Computed values

When HCN(a) → CH(a) + N(a) on the Co(0001) facet is calculated with harmonic transition-state theory on optB88-vdW//rev-vdW-DF2 (remark: the same calculation in rev-vdW-DF2 missed its lab check on barriers), the 200 °C forward rate constant, log10(k/s⁻¹) is 0.4, the 300 °C forward rate constant, log10(k/s⁻¹) is 2.6, the 400 °C forward rate constant, log10(k/s⁻¹) is 4.1, the log10(k_rev/s⁻¹) at 300 °C, per site at unit coverages is 2.0 and the log₁₀ of the surface reaction probability per collision from the gas phase at 300 °C is -0.1.

We ran harmonic transition-state theory on RPBE//rev-vdW-DF2 on CO2(ads) → CO(ads) + O(ads) on Si-terminated PtSi(011) (axes b < a < c) and found that its 200 °C forward rate constant, log10(k/s⁻¹) is 10.5, its 300 °C forward rate constant, log10(k/s⁻¹) is 11.1, its 400 °C forward rate constant, log10(k/s⁻¹) is 11.5 and its log₁₀ of the surface reaction probability per collision from the gas phase at 300 °C is -5.0.

When CH3C(O)CHC(CH2)O(a) → CH2C(O)CHC(CH2)O(a) + H(a) on the Ru(10-11) facet is calculated with harmonic transition-state theory on rev-vdW-DF2 (remark: this method missed its lab check on barriers), the 200 °C forward rate constant, log10(k/s⁻¹) is 11.1, the 300 °C forward rate constant, log10(k/s⁻¹) is 11.4, the 400 °C forward rate constant, log10(k/s⁻¹) is 11.6 and the log10(k_rev/s⁻¹) at 300 °C, per site at unit coverages is 6.5.

When the reaction CHCHCHCHCH* → CHCHCH* + C2H2* on Si-terminated MnP-type RhSi(011) (axes b < a < c) is calculated with harmonic transition-state theory on RPBE//rev-vdW-DF2, the 200 °C forward rate constant, log10(k/s⁻¹) is 2.5, the 300 °C forward rate constant, log10(k/s⁻¹) is 4.4, the 400 °C forward rate constant, log10(k/s⁻¹) is 5.8 and the log10(k_rev/s⁻¹) at 300 °C, per site at unit coverages is 0.4.

When the elementary step WOCl4(ads) + Si(ads) → WOCl3(ads) + SiCl(ads) on tetragonal WSi2(112) with Si termination is calculated with harmonic transition-state theory on r2SCAN+rVV10//rev-vdW-DF2 (remark: the same calculation in rev-vdW-DF2 missed its lab check on barriers; the saddle has no imaginary mode on a rigid slab; the barrier may be far too high, as the path may not begin at the reactant's lowest pose), the 200 °C forward rate constant per site at unit coverages, log10(k/s⁻¹) is 7.0, the 300 °C forward rate constant per site at unit coverages, log10(k/s⁻¹) is 7.9 and the 400 °C forward rate constant per site at unit coverages, log10(k/s⁻¹) is 8.5.

When the reaction Al(N(CH3)2)(iPr-amd)* → Al(iPr-amd)* + N(CH3)2* on Al/Ni-terminated NiAl(110) (iPr-amd: N,N'-diisopropylacetamidinate) is calculated with harmonic transition-state theory on optB88-vdW//rev-vdW-DF2 (remark: the same calculation in rev-vdW-DF2 missed its lab check on barriers; the saddle has no imaginary mode on a rigid slab; the saddle is mainly another motion than the bond's breaking), the 200 °C forward rate constant, log10(k/s⁻¹) is 2.4, the 300 °C forward rate constant, log10(k/s⁻¹) is 4.3, the 400 °C forward rate constant, log10(k/s⁻¹) is 5.7 and the log10(k_rev/s⁻¹) at 300 °C, per site at unit coverages is 9.3.

We ran harmonic transition-state theory on r2SCAN+rVV10//rev-vdW-DF2 on the reaction SiH3F* → SiH3* + F* on Mo/Si-terminated tetragonal MoSi2(110) (remark: the same calculation in rev-vdW-DF2 missed its lab check on barriers; it probably has a faster way to split) and found that its 200 °C forward rate constant, log10(k/s⁻¹) is 4.6, its 300 °C forward rate constant, log10(k/s⁻¹) is 6.0, its 400 °C forward rate constant, log10(k/s⁻¹) is 7.1, its log10(k_rev/s⁻¹) at 300 °C, per site at unit coverages is 10.6 and its log₁₀ of the surface reaction probability per collision from the gas phase at 300 °C is 0.0.

When *CH3CHC(O)CCHC + *O → *CH2CHC(O)CCHC + *OH on Mo(110) is calculated with harmonic transition-state theory on optB88-vdW//rev-vdW-DF2 (remark: the same calculation in rev-vdW-DF2 missed its lab check on barriers), the 200 °C forward rate constant per site at unit coverages, log10(k/s⁻¹) is -1.2, the 300 °C forward rate constant per site at unit coverages, log10(k/s⁻¹) is 1.2, the 400 °C forward rate constant per site at unit coverages, log10(k/s⁻¹) is 3.0 and the log10(k_rev/s⁻¹) at 300 °C, per site at unit coverages is 7.1.

When *SiF3N(CH3)2 → *N(CH3)2 + *SiF3 on the Si-terminated (111) facet of CoSi2 is calculated with harmonic transition-state theory on optB88-vdW//rev-vdW-DF2 (remark: the same calculation in rev-vdW-DF2 missed its lab check on barriers; only an estimate, as no saddle converged), the 200 °C forward rate constant, log10(k/s⁻¹) is -0.2, the 300 °C forward rate constant, log10(k/s⁻¹) is 1.7, the 400 °C forward rate constant, log10(k/s⁻¹) is 3.1, the log10(k_rev/s⁻¹) at 300 °C, per site at unit coverages is -2.0 and the log₁₀ of the surface reaction probability per collision from the gas phase at 300 °C is -10.6.

When SiH3F_ad → SiH2F_ad + H_ad on TiSi2(021) (C49 phase, Si termination, axes b > c > a) is calculated with harmonic transition-state theory on RPBE//rev-vdW-DF2 (remark: the reactant is unbound in this method, so this means little), the 200 °C forward rate constant, log10(k/s⁻¹) is 10.4, the 300 °C forward rate constant, log10(k/s⁻¹) is 10.8 and the 400 °C forward rate constant, log10(k/s⁻¹) is 11.0.

When the reaction Al(CH3CH(CH2)CH3)2(dmap)* → Al(CH3CH(CH2)CH3)2* + dmap* on Al-terminated θ-CuAl2(001) (dmap: 1-dimethylamino-2-propoxide) is calculated with harmonic transition-state theory on rev-vdW-DF2 (remark: this method missed its lab check on barriers; the barrier may be too low, as DFT didn't follow the whole path; DFT didn't follow the whole path), the 200 °C forward rate constant, log10(k/s⁻¹) is 4.9, the 300 °C forward rate constant, log10(k/s⁻¹) is 6.4, the 400 °C forward rate constant, log10(k/s⁻¹) is 7.4, the log10(k_rev/s⁻¹) at 300 °C, per site at unit coverages is 5.4 and the log₁₀ of the surface reaction probability per collision from the gas phase at 300 °C is 0.0.

We ran harmonic transition-state theory on rev-vdW-DF2 on the reaction AlFI* → AlI* + F* on Al-terminated γ-TiAl(110) (remark: this method missed its lab check on barriers) and found that its 200 °C forward rate constant, log10(k/s⁻¹) is 7.3, its 300 °C forward rate constant, log10(k/s⁻¹) is 8.3, its 400 °C forward rate constant, log10(k/s⁻¹) is 9.0 and its log10(k_rev/s⁻¹) at 300 °C, per site at unit coverages is 11.0.

We ran harmonic transition-state theory on r2SCAN+rVV10//rev-vdW-DF2 on CH3CHCH3* → CH3CCH3* + H* on the Al-terminated Al3Ti(110) surface (remark: the same calculation in rev-vdW-DF2 missed its lab check on barriers) and found that its 200 °C forward rate constant, log10(k/s⁻¹) is -0.9, its 300 °C forward rate constant, log10(k/s⁻¹) is 1.4, its 400 °C forward rate constant, log10(k/s⁻¹) is 3.1 and its log10(k_rev/s⁻¹) at 300 °C, per site at unit coverages is 5.1.

We ran harmonic transition-state theory on optB88-vdW//rev-vdW-DF2 on Al(acac)(CH3)2* → Al(CH3)2* + acac* on the Al/Sc-terminated Al3Sc(111) surface (acac: acetylacetonate) (remark: the same calculation in rev-vdW-DF2 missed its lab check on barriers; an earlier saddle may be higher) and found that its 200 °C forward rate constant, log10(k/s⁻¹) is 9.0, its 300 °C forward rate constant, log10(k/s⁻¹) is 9.7, its 400 °C forward rate constant, log10(k/s⁻¹) is 10.2, its log10(k_rev/s⁻¹) at 300 °C, per site at unit coverages is 9.3 and its log₁₀ of the surface reaction probability per collision from the gas phase at 300 °C is 0.0.

We ran harmonic transition-state theory on rev-vdW-DF2 on the reaction Mo(N(CH3)2)3(NH)* + H* → Mo(N(CH3)2)2(NH)* + HN(CH3)2* on Mo/N-terminated β-Mo2N(001) (remark: this method missed its lab check on barriers; the saddle is only one stage's, and another may be higher; DFT didn't follow the whole path) and found that its 200 °C forward rate constant per site at unit coverages, log10(k/s⁻¹) is -2.7, its 300 °C forward rate constant per site at unit coverages, log10(k/s⁻¹) is -0.1, its 400 °C forward rate constant per site at unit coverages, log10(k/s⁻¹) is 1.7 and its log10(k_rev/s⁻¹) at 300 °C, per site at unit coverages is 3.3.

When the reaction chain-C6* → CCCC* + C2* on Al-terminated Al3Ta(110) (chain-C6: a chain of bare carbon atoms) is calculated with harmonic transition-state theory on optB88-vdW//rev-vdW-DF2 (remark: the same calculation in rev-vdW-DF2 missed its lab check on barriers), the 200 °C forward rate constant, log10(k/s⁻¹) is 2.5, the 300 °C forward rate constant, log10(k/s⁻¹) is 4.2, the 400 °C forward rate constant, log10(k/s⁻¹) is 5.4 and the log10(k_rev/s⁻¹) at 300 °C, per site at unit coverages is 7.1.

We ran harmonic transition-state theory on optB88-vdW//rev-vdW-DF2 on the reaction Rh(acac)* + O* → Rh(CH3C(O)CHC(CH2)O)* + OH* on Rh(211) (acac: acetylacetonate) (remark: the same calculation in rev-vdW-DF2 missed its lab check on barriers) and found that its 200 °C forward rate constant per site at unit coverages, log10(k/s⁻¹) is 1.1, its 300 °C forward rate constant per site at unit coverages, log10(k/s⁻¹) is 3.0, its 400 °C forward rate constant per site at unit coverages, log10(k/s⁻¹) is 4.4 and its log10(k_rev/s⁻¹) at 300 °C, per site at unit coverages is -2.0.

When the reaction Ti(CH3CH(CH3)O)(NH2)* → Ti(CH3CH(CH3)O)* + NH2* on N/Ti-terminated TiN(100) is calculated with harmonic transition-state theory on r2SCAN+rVV10//rev-vdW-DF2 (remark: the same calculation in rev-vdW-DF2 missed its lab check on barriers), the 200 °C forward rate constant, log10(k/s⁻¹) is -9.4, the 300 °C forward rate constant, log10(k/s⁻¹) is -5.5, the 400 °C forward rate constant, log10(k/s⁻¹) is -2.8 and the log10(k_rev/s⁻¹) at 300 °C, per site at unit coverages is 10.4.

We ran harmonic transition-state theory on RPBE//rev-vdW-DF2 on the reaction SiCH3* + H* → CH4* + Si* on Si-terminated NiSi2(111) and found that its 200 °C forward rate constant per site at unit coverages, log10(k/s⁻¹) is -6.2, its 300 °C forward rate constant per site at unit coverages, log10(k/s⁻¹) is -2.7, its 400 °C forward rate constant per site at unit coverages, log10(k/s⁻¹) is -0.3 and its log10(k_rev/s⁻¹) at 300 °C, per site at unit coverages is -6.7.

We ran harmonic transition-state theory on r2SCAN+rVV10//rev-vdW-DF2 on the elementary step cyclo[CH2CH2CH2CH2CH]* → cyclo[CH2CH2CH2CHCH]* + H* on the Al/Rh-terminated RhAl(110) surface (remark: the same calculation in rev-vdW-DF2 missed its lab check on barriers) and found that its 200 °C forward rate constant, log10(k/s⁻¹) is 10.4, its 300 °C forward rate constant, log10(k/s⁻¹) is 10.9, its 400 °C forward rate constant, log10(k/s⁻¹) is 11.2 and its log10(k_rev/s⁻¹) at 300 °C, per site at unit coverages is 3.0.

When the reaction SiI2N(C(CH3)(NCH(CH3)2))(CH(CH3)2)* → SiIN(C(CH3)(NCH(CH3)2))(CH(CH3)2)* + I* on Ni/Si-terminated NiSi(111) is calculated with harmonic transition-state theory on optB88-vdW//rev-vdW-DF2 (remark: the same calculation in rev-vdW-DF2 missed its lab check on barriers; the saddle has no imaginary mode on a rigid slab; close to its periodic image, so may depend on the cell's size), the 200 °C forward rate constant, log10(k/s⁻¹) is 11.6, the 300 °C forward rate constant, log10(k/s⁻¹) is 11.8 and the 400 °C forward rate constant, log10(k/s⁻¹) is 11.9.

When Hf(NH)Cl4(ads) → HfCl4(ads) + NH(ads) on mixed-terminated (Hf/N) HfN(100) is calculated with harmonic transition-state theory on r2SCAN+rVV10//rev-vdW-DF2 (remark: the same calculation in rev-vdW-DF2 missed its lab check on barriers; the program warned about an electronic state; the barrier may be too low, as DFT didn't follow the whole path), the 200 °C forward rate constant, log10(k/s⁻¹) is -10.1, the 300 °C forward rate constant, log10(k/s⁻¹) is -6.1, the 400 °C forward rate constant, log10(k/s⁻¹) is -3.4 and the log10(k_rev/s⁻¹) at 300 °C, per site at unit coverages is 3.0.

We ran harmonic transition-state theory on r2SCAN+rVV10//rev-vdW-DF2 on the reaction CH2C* → CH2* + C* on Sc/Si-terminated ScSi(010) (axes c < a < b) (remark: the same calculation in rev-vdW-DF2 missed its lab check on barriers; the program warned about an electronic state) and found that its 200 °C forward rate constant, log10(k/s⁻¹) is -5.9, its 300 °C forward rate constant, log10(k/s⁻¹) is -2.5, its 400 °C forward rate constant, log10(k/s⁻¹) is -0.2 and its log10(k_rev/s⁻¹) at 300 °C, per site at unit coverages is 5.5.

We ran harmonic transition-state theory on RPBE//rev-vdW-DF2 on H2O_ad → OH_ad + H_ad on δ-Ni2Si (100) (Ni-terminated, axes b < a < c) and found that its 200 °C forward rate constant, log10(k/s⁻¹) is 1.5, its 300 °C forward rate constant, log10(k/s⁻¹) is 3.3, its 400 °C forward rate constant, log10(k/s⁻¹) is 4.6, its log10(k_rev/s⁻¹) at 300 °C, per site at unit coverages is 2.7 and its log₁₀ of the surface reaction probability per collision from the gas phase at 300 °C is -9.1.